Calculated properties

crystal, symmetry, case, method, remark, result
Ca3MgO4, Cmmm, -, DD-RSH-CAM, -, calculated direct band gap 7.360 eV
Sr2HfZrO6, Pm, -, PBEsol, doubtful, hole eff. mass (directional harmonic avg.) 3.019 m_e
1T-palladium diselenide, -, under 10 GPa pressure, HSE12s, -, D(E) averaged from about 0.2 eV below to about 0.2 eV above E_F 0.312 states/eV per atom; ⟨v_F⟩ 6.098 10⁵ m/s
Ta2WSi6, C222, -, rVV10, -, D(E) averaged from about 0.2 eV below to about 0.2 eV above E_F 0.278 states/eV per atom